Computed values

| formula | symmetry | system | functional | remark | result |
|---|---|---|---|---|---|
| TiIrZnCu | F-43m, #216 | - | PBEsol | - | atomic volume 14 Å3/atom |
| SiGe | R3 | at 7.5 GPa | r2SCAN | - | DOS near EF (about ±0.2 eV) 0.103 states/eV per atom |
| chalcopyrite cadmium tin arsenide | - | +1.6% isotropic strain within the (110) plane | PBEsol | - | atomic volume 28 Å3/atom |
| HfSn4Se10 | P-3m1 | - | rVV10 | doubtful: the gap is so narrow that the bands may be inverted | directionally averaged hole effective mass (harmonic mean) 0.500 m_e |